Computed values

HSE06 + spin-orbit coupling predicts that In0.6875Al0.1875Ga0.125As0.6875P0.3125/InP on InP(001) has an electron barrier from the first layer into the second of 0.0563 eV, a hole barrier from the first layer into the second of 0.233 eV, a theoretical first layer's gap of 1.09 eV and a theoretical second layer's gap of 1.38 eV. HSE06 + spin-orbit coupling predicts that Ga₀.₉₃₇₅Al₀.₀₆₂₅Sb/Ga₀.₅₆₂₅Al₀.₄₃₇₅Sb, coherently strained to (001)-oriented InAs has an electron barrier from the first layer into the second of 0.298 eV, a hole barrier from the first layer into the second of 0.164 eV, a theoretical first layer's gap of 0.652 eV and a theoretical second layer's gap of 1.11 eV. HSE06 + spin-orbit coupling predicts that Cd₀.₆₂₅Zn₀.₃₇₅Se/Zn₀.₅₆₂₅Cd₀.₄₃₇₅S₀.₃₁₂₅Se₀.₆₈₇₅, coherently strained to (001)-oriented InP has an electron barrier from the first layer into the second of 0.182 eV, a hole barrier from the first layer into the second of 0.0920 eV, a theoretical first layer's gap of 1.62 eV and a theoretical second layer's gap of 1.89 eV. HSE06 + spin-orbit coupling predicts that InP/Ga₀.₃₇₅In₀.₆₂₅P, coherently strained to (001)-oriented InP has an electron barrier from the first layer into the second of 0.102 eV, a hole barrier from the first layer into the second of -0.152 eV, a theoretical first layer's gap of 1.38 eV and a theoretical second layer's gap of 1.33 eV. Measurements on the interface of Ge with ZnSe find a conduction band offset of 0.51 eV (in size, average value, amorphous and crystalline Ge, photoemission). HSE06 + spin-orbit coupling predicts that ZnSe/Ge on GaAs(110) (remark: this method failed a lab check: barrier for electrons) has an electron barrier from the first layer into the second of -0.0520 eV. HSE06 + spin-orbit coupling predicts that GaAs/Ga₀.₆₂₅Al₀.₃₇₅As, coherently strained to (001)-oriented GaAs has an electron barrier from the first layer into the second of 0.293 eV, a hole barrier from the first layer into the second of 0.216 eV, a theoretical first layer's gap of 1.30 eV and a theoretical second layer's gap of 1.81 eV. a dielectric-dependent hybrid + spin-orbit coupling gives SrTi0.5Hf0.5O3/BiScO3, coherently strained to (001)-oriented SrTi0.5Hf0.5O3 (remark: this method failed a lab check: barrier for electrons) an electron barrier from the first layer into the second of -0.182 eV. HSE06 + spin-orbit coupling predicts that Ga0.9375In0.0625As/AlP0.75As0.25, coherently strained to (001)-oriented AlP0.75As0.25 has an electron barrier from the first layer into the second of -0.274 eV, a hole barrier from the first layer into the second of 1.10 eV, a theoretical first layer's gap of 1.29 eV and a theoretical second layer's gap of 2.11 eV. HSE06 + spin-orbit coupling gives In₀.₁₈₇₅Al₀.₁₂₅Ga₀.₆₈₇₅As/In₀.₃₁₂₅Al₀.₂₅Ga₀.₄₃₇₅As₀.₉₃₇₅Sb₀.₀₆₂₅, coherently strained to (001)-oriented GaAs an electron barrier from the first layer into the second of 0.0210 eV, a hole barrier from the first layer into the second of -0.0954 eV, a theoretical first layer's gap of 1.23 eV and a theoretical second layer's gap of 1.15 eV. a dielectric-dependent hybrid + spin-orbit coupling predicts that LaGaO₃/CaSn₀.₇₅Hf₀.₂₅O₃, coherently strained to (001)-oriented LaAl₀.₇₅Y₀.₂₅O₃ (remark: this method failed a lab check: barrier for electrons) has an electron barrier from the first layer into the second of -0.555 eV. HSE06 + spin-orbit coupling gives Al₀.₁₂₅Ga₀.₈₇₅As₀.₅₆₂₅P₀.₄₃₇₅/GaP₀.₀₆₂₅As₀.₉₃₇₅, coherently strained to (001)-oriented GaAs an electron barrier from the first layer into the second of -0.244 eV, a hole barrier from the first layer into the second of -0.181 eV, a theoretical first layer's gap of 1.78 eV and a theoretical second layer's gap of 1.35 eV. HSE06 + spin-orbit coupling gives In₀.₇₅Al₀.₂₅As₀.₅Sb₀.₅/InSb₀.₆₂₅As₀.₃₇₅, coherently strained to (001)-oriented In₀.₇₅Al₀.₂₅As₀.₅Sb₀.₅ (remark: a layer has next to no gap) an electron barrier from the first layer into the second of -0.280 eV, a hole barrier from the first layer into the second of -0.292 eV, a theoretical first layer's gap of 0.548 eV and a theoretical second layer's gap of -0.0243 eV.